formula	system	functional	remark	forward-switching intrinsic Ec, from the steepest gradient of the energy–polarization path [MV/cm]	ideal coercive field from the steepest point of the switching energy profile, backward [MV/cm]
polar orthorhombic (Pca21) HfO2 with Sc on 6.25% of the cation sites and compensating vacancies on 1.56% of the O sites	stress-free, one quasi-random Hf30Sc2O63 cell, uniform polarization reversal through the tetragonal structure	PBEsol	the same calculation in r2SCAN+rVV10 missed its lab check; real films switch at far lower fields	15.7	14.8